Computed values

## GaN (P6₃mc), periodically ordered alloy containing 1 Al_Ga per 6 Ga lattice sites, wurtzite, charge-neutral Ga₅AlN₆ supercell, space group P31m, uniaxial tension along [0001], other stress components relaxed
r²SCAN results
σ_true (tension, ε = 1%): 3.66 GPa
σ_true (tension, ε = 2.5%): 9.17 GPa
σ_true (tension, ε = 5%): 17.7 GPa
σ_true (tension, ε = 7.5%): 25.4 GPa
σ_true (tension, ε = 10%): 31.6 GPa
σ_true (tension, ε = 12.5%): 35.3 GPa

## NiAl (Pm-3m), [100] tensile test at a constant confining pressure of 8 GPa, other stresses relaxed, stress and strain measured from the hydrostatically compressed state
GGA-PBEsol results
σ_true (tension, ε = 30%): 22.2 GPa
σ_true (tension, ε = 32.5%): 26.0 GPa
σ_true (tension, ε = 35%): 29.9 GPa
σ_true (tension, ε = 37.5%): 33.6 GPa

## CoSi₂ (Fm-3m), fluorite structure, [111] tension at a constant hydrostatic pressure of 8 GPa, other stress components relaxed, stress and strain relative to the hydrostatic state
RPBE results
σ_true (tension, ε = 1%): 2.33 GPa
σ_true (tension, ε = 2.5%): 5.50 GPa
σ_true (tension, ε = 5%): 9.78 GPa
σ_true (tension, ε = 7.5%): 11.8 GPa
σ_true (tension, ε = 8.8%): 12.0 GPa
σ_true (tension, ε = 9.4%): 12.0 GPa

## Cu (Fm-3m), [100] tensile test at a constant confining pressure of 8 GPa, other stresses relaxed, stress and strain measured from the hydrostatically compressed state
GGA-PBEsol results
remark: past the first instability in r2SCAN
σ_true (tension, ε = 40%): 37.5 GPa
σ_true (tension, ε = 42.5%): 37.4 GPa
σ_true (tension, ε = 45%): 37.1 GPa
σ_true (tension, ε = 47.5%): 36.6 GPa

## Si (Fd-3m), ordered alloy with Sn on 1 of 32 Si sites, neutral Si31Sn cell of symmetry I-43m, in tension along [111], other stresses relaxed
r²SCAN results
σ_true (tension, ε = 1%): 1.86 GPa
σ_true (tension, ε = 2.5%): 4.55 GPa
σ_true (tension, ε = 5%): 8.75 GPa
σ_true (tension, ε = 7.5%): 12.5 GPa
σ_true (tension, ε = 10%): 15.7 GPa
σ_true (tension, ε = 12.5%): 18.2 GPa

## AlN (P6₃mc), wurtzite, uniaxial strain perpendicular to the (11-20) plane, in-plane lattice parameters fixed
RPBE results
remark: past the first instability in r2SCAN
σ_true (tension, ε = 24%): 43.7 GPa
σ_true (tension, ε = 27%): 44.1 GPa
σ_true (tension, ε = 30%): 43.7 GPa
σ_true (tension, ε = 33%): 42.7 GPa

## SiO₂ (P3₁21), α-quartz structure, uniaxial tension along [0001], all other stress components relaxed
r²SCAN results
σ_true (tension, ε = 13.8%): 15.0 GPa
σ_true (tension, ε = 15%): 17.0 GPa
σ_true (tension, ε = 17.5%): 21.3 GPa
σ_true (tension, ε = 20%): 25.7 GPa
σ_true (tension, ε = 22.5%): 30.6 GPa
σ_true (tension, ε = 25%): 35.7 GPa

## TiAl (P4/mmm), L10 structure, in tension along [001], other stresses relaxed
RPBE results
σ_true (tension, ε = 15%): 15.9 GPa
σ_true (tension, ε = 17.5%): 18.4 GPa

## Ta (Im-3m), in tension along [221], other stresses relaxed
RPBE results
σ_true (tension, ε = 1%): 1.80 GPa
σ_true (tension, ε = 2.5%): 4.52 GPa
σ_true (tension, ε = 5%): 8.44 GPa
σ_true (tension, ε = 7.5%): 10.9 GPa
σ_true (tension, ε = 10%): 12.4 GPa
σ_true (tension, ε = 12.5%): 14.7 GPa

## InP (F-43m), in uniaxial strain normal to (110), lateral lattice held
r²SCAN results
σ_true (tension, ε = 1.2%): 1.44 GPa
σ_true (tension, ε = 3%): 3.41 GPa
σ_true (tension, ε = 6%): 6.29 GPa
σ_true (tension, ε = 9%): 8.67 GPa
σ_true (tension, ε = 12%): 10.5 GPa
σ_true (tension, ε = 15%): 11.9 GPa

## MoSi₂ (I4/mmm), C11b structure, uniaxial tension along [110], all other stress components relaxed
RPBE results
remark: past the first instability in r2SCAN
σ_true (tension, ε = 27.5%): 35.6 GPa

## Al (Fm-3m), under a constant hydrostatic tension of 2 GPa, in tension along [100], other stresses relaxed, stress and strain counted from the hydrostatic state
RPBE results
remark: past the first instability in r2SCAN
σ_true (tension, ε = 35%): 9.89 GPa
σ_true (tension, ε = 37.5%): 9.80 GPa
σ_true (tension, ε = 40%): 9.64 GPa

## TiN (Fm-3m), [111] tensile test at a constant confining pressure of 8 GPa, other stresses relaxed, stress and strain measured from the hydrostatically compressed state
r²SCAN results
σ_true (tension, ε = 15%): 64.5 GPa
σ_true (tension, ε = 17.5%): 73.6 GPa

## W (Im-3m), stretched along [100], otherwise unconstrained
r²SCAN results
σ_true (tension, ε = 15%): 32.5 GPa
σ_true (tension, ε = 17.5%): 32.2 GPa
σ_true (tension, ε = 20%): 29.7 GPa

## Ir (Fm-3m), strained along the (110) plane normal, no lateral cell relaxation
r²SCAN results
remark: past the first instability in r2SCAN
σ_true (tension, ε = 12%): 44.0 GPa
σ_true (tension, ε = 15%): 45.8 GPa
σ_true (tension, ε = 18%): 45.5 GPa
σ_true (tension, ε = 21%): 43.8 GPa

## WSi₂ (I4/mmm), C11b structure, uniaxial tension along [001], all other stress components relaxed
GGA-PBEsol results
σ_true (tension, ε = 1%): 5.04 GPa
σ_true (tension, ε = 2.5%): 11.7 GPa
σ_true (tension, ε = 5%): 20.7 GPa
σ_true (tension, ε = 7.5%): 27.4 GPa

## GaAs (F-43m), strained along the (100) plane normal, no lateral cell relaxation
RPBE results
σ_true (tension, ε = 1.2%): 1.09 GPa
σ_true (tension, ε = 3%): 2.66 GPa
σ_true (tension, ε = 6%): 5.09 GPa
σ_true (tension, ε = 9%): 7.29 GPa
σ_true (tension, ε = 12%): 9.22 GPa
σ_true (tension, ε = 15%): 10.9 GPa

## RuAl (Pm-3m), in tension along [111], other stresses relaxed
RPBE results
σ_true (tension, ε = 1%): 2.83 GPa
σ_true (tension, ε = 2.5%): 6.57 GPa
σ_true (tension, ε = 5%): 11.7 GPa
σ_true (tension, ε = 7.5%): 15.5 GPa
σ_true (tension, ε = 10%): 18.1 GPa
σ_true (tension, ε = 12.5%): 19.9 GPa

## Rh (Fm-3m), [111] tensile test at a constant confining pressure of 8 GPa, other stresses relaxed, stress and strain measured from the hydrostatically compressed state
GGA-PBEsol results
σ_true (tension, ε = 1%): 5.56 GPa
σ_true (tension, ε = 2.5%): 13.2 GPa
σ_true (tension, ε = 5%): 24.0 GPa
σ_true (tension, ε = 7.5%): 32.6 GPa

## SiC (P6₃mc), 4H structure, tensile strain applied along [2-1-13], other strain components free to relax
RPBE results
σ_true (tension, ε = 1%): 4.60 GPa
σ_true (tension, ε = 2.5%): 11.2 GPa
σ_true (tension, ε = 5%): 21.0 GPa
σ_true (tension, ε = 7.5%): 29.5 GPa
σ_true (tension, ε = 10%): 36.3 GPa
σ_true (tension, ε = 12.5%): 41.5 GPa

## IrO2 (P42/mnm), rutile-type structure, in tension along [100], other stresses relaxed
GGA-PBEsol results
σ_true (tension, ε = 1%): 1.01 GPa
σ_true (tension, ε = 2.5%): 2.62 GPa
σ_true (tension, ε = 5%): 5.62 GPa
σ_true (tension, ε = 7.5%): 9.13 GPa
σ_true (tension, ε = 10%): 13.2 GPa
σ_true (tension, ε = 12.5%): 18.0 GPa

## Mo (Im-3m), stretched along [100], otherwise unconstrained
r²SCAN results
σ_true (tension, ε = 15%): 30.6 GPa

## BAs (F-43m), in tension along [100], other stresses relaxed
GGA-PBEsol results
σ_true (tension, ε = 15%): 34.9 GPa
σ_true (tension, ε = 17.5%): 39.5 GPa
σ_true (tension, ε = 20%): 43.4 GPa
σ_true (tension, ε = 22.5%): 46.6 GPa
σ_true (tension, ε = 25%): 48.7 GPa
σ_true (tension, ε = 27.5%): 50.0 GPa

## ZrO2 (P42/nmc), tetragonal structure, in tension along [001], other stresses relaxed
GGA-PBEsol results
remark: past the first instability in r2SCAN
σ_true (tension, ε = 5%): 11.2 GPa
σ_true (tension, ε = 7.5%): 14.4 GPa
σ_true (tension, ε = 10%): 16.4 GPa
σ_true (tension, ε = 11.2%): 17.3 GPa
σ_true (tension, ε = 12.5%): 17.7 GPa
σ_true (tension, ε = 15%): 18.3 GPa

## Ti (P63/mmc), in tension along [0001], other stresses relaxed
GGA-PBEsol results
remark: in r2SCAN the structure is unstable, or nearly so, even before it's strained; sensitive to the electronic smearing
σ_true (tension, ε = 42.5%): 25.8 GPa
σ_true (tension, ε = 45%): 25.8 GPa
σ_true (tension, ε = 47.5%): 25.7 GPa
σ_true (tension, ε = 50%): 25.4 GPa
σ_true (tension, ε = 52.5%): 25.0 GPa

## LiNbO3 (R3c), LiNbO3-type structure, in tension along [10-10], other stresses relaxed
RPBE results
σ_true (tension, ε = 5.6%): 4.06 GPa
σ_true (tension, ε = 6.2%): 3.85 GPa
σ_true (tension, ε = 7.5%): 3.54 GPa

## MgO (Fm-3m), stretched along [111], otherwise unconstrained
GGA-PBEsol results
σ_true (tension, ε = 15%): 44.5 GPa

## TaN (P-6m2), structure type WC, [2-1-10] tensile test at a constant 8 GPa confining pressure, otherwise relaxed, stress and strain zeroed after hydrostatic loading
RPBE results
σ_true (tension, ε = 27.5%): 60.7 GPa

## Si₃N₄ (P6₃/m), β-Si₃N₄ type, [10-10] tension, other stress components relaxed
r²SCAN results
σ_true (tension, ε = 22.5%): 60.6 GPa

## Ru (P6₃/mmc), uniaxial tension along [2-1-10] superimposed on a constant hydrostatic tensile stress of 2 GPa, other stress components relaxed, stress and strain relative to the hydrostatic state
r²SCAN results
σ_true (tension, ε = 1%): 4.77 GPa
σ_true (tension, ε = 2.5%): 11.2 GPa
σ_true (tension, ε = 5%): 19.9 GPa
σ_true (tension, ε = 7.5%): 25.9 GPa
σ_true (tension, ε = 10%): 29.4 GPa
σ_true (tension, ε = 12.5%): 30.2 GPa

## HfO₂ (P2₁/c), baddeleyite cell with a < b < c and β = 100°, tensile strain along [001] under uniaxial-stress conditions
RPBE results
σ_true (tension, ε = 1%): 2.33 GPa
σ_true (tension, ε = 2.5%): 5.82 GPa
σ_true (tension, ε = 3.8%): 8.34 GPa
σ_true (tension, ε = 4.4%): 9.44 GPa
σ_true (tension, ε = 5%): 10.4 GPa
σ_true (tension, ε = 5.6%): 10.9 GPa

## PtAl₂ (Fm-3m), cubic fluorite phase, [110] tensile loading, zero lateral and shear stresses
GGA-PBEsol results
σ_true (tension, ε = 15%): 20.9 GPa
σ_true (tension, ε = 17.5%): 22.8 GPa